Calculated properties

formula  space group  method  compression modulus [GPa]
InBi2Se4  R-3m  r2SCAN+rVV10  37